Calculated properties

Crystal  Case  Theory  Remark  ¹⁴N principal hyperfine coupling constant (smallest in magnitude) [MHz]  ¹⁴N HFC principal value A_ii (second largest in magnitude) [MHz]  Largest-magnitude principal value of the ¹⁴N hyperfine tensor [MHz]  Core polarisation term of the ¹⁴N isotropic HFCC [MHz]
w-AlN  sulfur substitutional on nitrogen adjacent to a lithium substitutional on aluminum (SN–LiAl), charge +2, spin 3/2, about C3v symmetry, nucleus: N with 4 Al at 1.87 to 1.90 Å, 2.91 Å from the atom with the most spin, mean of 6 alike  HSE06  the ground state is unsure  0.05  0.06  2.22  -0.65